Simulation summary

PBE gives scandium indium aluminum nitride (Sc₂InAlN₄) (#8) a shear modulus (Hill average) of 122.1 GPa, a Young's modulus (Hill average) of 302.6 GPa and a Poisson's ratio (Hill average) of 0.239.
LDA gives c-elemental silicon a shear modulus (Hill average) of 63.57 GPa, a Young's modulus (Hill average) of 156.3 GPa, an elastic constant C11 of 160.2 GPa, an elastic constant C12 of 64.32 GPa, an elastic constant C44 of 76.80 GPa and a Poisson's ratio (Hill average) of 0.229. When it is measured, the shear modulus is 66.2 GPa, the Young's modulus is 169 GPa (along cantilever length), the C11 is 167.5 GPa (diamond), the C12 is 64 GPa (cubic, single crystal, 298 K, adiabatic), the C44 is 79.51 GPa (single crystal, 298 K, pure, ultrasonic) and the Poisson's ratio is 0.22 (298 K).
SevenNet-0 (machine-learned potential) predicts that potassium sodium silver selenide (K₂Na₃Ag₃Se₄) (#8) has a shear modulus (Hill average) of 8.99 GPa, a Young's modulus (Hill average) of 23.37 GPa and a highest zone-centre vibration of the computed cell of 230.2 cm⁻¹.
Stillinger-Weber (force field) predicts that CdZn4S4Se (R3m) has a shear modulus (Hill average) of 30.80 GPa, a Young's modulus (Hill average) of 82.17 GPa, an elastic constant C11 of 128.2 GPa, an elastic constant C12 of 61.66 GPa, an elastic constant C13 of 58.29 GPa and an elastic constant C33 of 129.8 GPa.
PET-MAD-S 1.6 (machine-learned potential) gives calcium tin telluride (CaSn₃Te₄) (#221) a shear modulus (Hill average) of 22.15 GPa, a Young's modulus (Hill average) of 56.11 GPa, a highest zone-centre vibration of the computed cell of 159.4 cm⁻¹, an energy of mixing from SnTe and CaTe in the Fm-3m structure of 6.405 meV/atom, a Poisson's ratio (Hill average) of 0.267 and a longitudinal speed of sound in a polycrystal of 3.465 km/s.
PET-OMAD-S (machine-learned potential) predicts that Al₄P₂S₃ (#187) has a shear modulus (Hill average) of 22.71 GPa, a Young's modulus (Hill average) of 62.56 GPa, an elastic constant C11 of 166.0 GPa, an elastic constant C12 of 84.90 GPa, an elastic constant C13 of 31.29 GPa and an elastic constant C33 of 148.8 GPa.
MACE-MPA-0 (machine-learned potential) predicts that intermetallic Ru₂PtNi (#47) has a shear modulus (Hill average) of 122.7 GPa, a Young's modulus (Hill average) of 319.6 GPa, a Poisson's ratio (Hill average) of 0.303, a longitudinal speed of sound in a polycrystal of 5.601 km/s, a transverse speed of sound in a polycrystal of 2.979 km/s and an elastic Debye temperature of 414.2 K.
LDA gives rock-salt aluminium nitride a shear modulus (Hill average) of 242.8 GPa, a Young's modulus (Hill average) of 559.2 GPa, an elastic constant C11 of 466.8 GPa, an elastic constant C12 of 167.8 GPa, an elastic constant C44 of 336.0 GPa and a Poisson's ratio (Hill average) of 0.152. In the lab, AlN (P63mc) shows a shear modulus of 126 GPa (ceramic, hot-pressed), a Young's modulus of 308 GPa (298 K) and a Poisson's ratio of 0.24 (ceramic, 298 K, hot-pressed).
PET-OMat-S (machine-learned potential) predicts that Na₃AgSb₄Se₇S (#8) has a shear modulus (Hill average) of 15.09 GPa, a Young's modulus (Hill average) of 35.91 GPa, a highest zone-centre vibration of the computed cell of 229.1 cm⁻¹, an energy of mixing from Ag4Sb4Se7S and Na4Sb4Se7S in the R3m structure of 2.970 meV/atom, a Poisson's ratio (Hill average) of 0.190 and a longitudinal speed of sound in a polycrystal of 2.822 km/s.
EAM (force field) predicts that L12 PtAu₃ has a shear modulus (Hill average) of 9.81 GPa, a Young's modulus (Hill average) of 28.76 GPa, an energy of mixing from Pt and Au in the Fm-3m structure of 24.44 meV/atom, a Poisson's ratio (Hill average) of 0.466, a longitudinal speed of sound in a polycrystal of 2.857 km/s and a transverse speed of sound in a polycrystal of 0.720 km/s.
PBE predicts that rock-salt zinc monoxide (#225) has a shear modulus (Hill average) of 61.55 GPa, a Young's modulus (Hill average) of 164.3 GPa, an elastic constant C11 of 219.6 GPa, an elastic constant C12 of 138.5 GPa, an elastic constant C44 of 81.42 GPa and a Poisson's ratio (Hill average) of 0.335. Experiment gives ZnO (P63mc) a shear modulus of 45.5 GPa (single crystal, 298 K), a Young's modulus of 123 GPa and a Poisson's ratio of 0.34.
PET-OMat-S+D3(BJ) (machine-learned potential) gives intermetallic Cs₅Sr₂Bi₃ (#139) a shear modulus (Hill average) of 7.58 GPa, a Young's modulus (Hill average) of 19.18 GPa, an elastic constant C11 of 23.92 GPa, an elastic constant C12 of 9.34 GPa, an elastic constant C13 of 8.20 GPa and an elastic constant C33 of 23.24 GPa.
PBE+D3(BJ) predicts that cadmium zinc bromide (CdZnBr₄) (#12) has a shear modulus (Hill average) of 10.39 GPa, a Young's modulus (Hill average) of 26.83 GPa and a Poisson's ratio (Hill average) of 0.291.
EAM (force field) predicts that Fe2CoPd (P4/mmm) has a shear modulus (Hill average) of 38.47 GPa, a Young's modulus (Hill average) of 106.7 GPa, an elastic constant C11 of 223.9 GPa, an elastic constant C12 of 127.2 GPa, an elastic constant C13 of 158.8 GPa and an elastic constant C33 of 152.1 GPa.
MACE-MPA-0 (machine-learned potential) predicts that cobalt palladium silicide (CoPdSi₂) (#4) has a shear modulus (Hill average) of 55.50 GPa, a Young's modulus (Hill average) of 152.2 GPa, a Poisson's ratio (Hill average) of 0.371, a longitudinal speed of sound in a polycrystal of 6.033 km/s, a transverse speed of sound in a polycrystal of 2.730 km/s and an elastic Debye temperature of 396.5 K.
r2SCAN predicts that potassium nickel arsenide (K₂NiAs₂) (#63) has a shear modulus (Hill average) of 13.94 GPa, a Young's modulus (Hill average) of 35.14 GPa, a Poisson's ratio (Hill average) of 0.261, a longitudinal speed of sound in a polycrystal of 3.454 km/s, a transverse speed of sound in a polycrystal of 1.966 km/s and an elastic Debye temperature of 218.5 K.
PET-OMAD-S+D3(BJ) (machine-learned potential) gives CdPSe3 (R-3) a shear modulus (Hill average) of 19.46 GPa, a Young's modulus (Hill average) of 49.81 GPa, an elastic constant C11 of 87.22 GPa, an elastic constant C12 of 30.78 GPa, an elastic constant C13 of 20.48 GPa and an elastic constant C33 of 44.02 GPa.
MACE-MPA-0 (machine-learned potential) gives SnGeSi₂O₈ (#1) a shear modulus (Hill average) of 23.16 GPa, a Young's modulus (Hill average) of 57.41 GPa, a highest zone-centre vibration of the computed cell of 1122 cm⁻¹ and an energy of mixing from GeSiO4 and SnSiO4 in the C2 structure of -7.080 meV/atom.
EAM (force field) gives intermetallic NiAgCu₄ (#8) (remark: doubtful: it relaxed to a cell whose proportions differ from the given one's by over 8%) a shear modulus (Hill average) of 20.10 GPa, a Young's modulus (Hill average) of 56.06 GPa, a Poisson's ratio (Hill average) of 0.395, a longitudinal speed of sound in a polycrystal of 3.579 km/s, a transverse speed of sound in a polycrystal of 1.493 km/s and an elastic Debye temperature of 214.3 K.
PET-OMat-S (machine-learned potential) gives niobium vanadium nitride (Nb₅VN₃) (#8) a shear modulus (Hill average) of 100.5 GPa and a Young's modulus (Hill average) of 264.1 GPa.
PET-OMAD-S+D3(BJ) (machine-learned potential) gives rock-salt SrSe (Fm-3m) a shear modulus (Hill average) of 29.42 GPa, a Young's modulus (Hill average) of 74.42 GPa, an elastic constant C11 of 125.5 GPa, an elastic constant C12 of 16.38 GPa, an elastic constant C44 of 18.94 GPa and a Poisson's ratio (Hill average) of 0.265.
PBEsol predicts that strontium lead fluoride (SrPb₂F₆) (#164) has a shear modulus (Hill average) of 26.85 GPa, a Young's modulus (Hill average) of 71.96 GPa, an elastic constant C11 of 109.3 GPa, an elastic constant C12 of 56.34 GPa, an elastic constant C13 of 58.61 GPa and an elastic constant C33 of 108.4 GPa.
PBEsol gives CdZn5S3Se3 (P3m1) a shear modulus (Hill average) of 26.59 GPa, a Young's modulus (Hill average) of 70.51 GPa, an elastic constant C11 of 103.2 GPa and an elastic constant C12 of 51.87 GPa.
PET-OMat-S (machine-learned potential) predicts that Pb3GeSn2 (P3m1) has a shear modulus (Hill average) of 11.90 GPa, a Young's modulus (Hill average) of 31.69 GPa, an elastic constant C11 of 50.33 GPa, an elastic constant C12 of 24.59 GPa, an elastic constant C13 of 19.68 GPa and an elastic constant C33 of 54.33 GPa.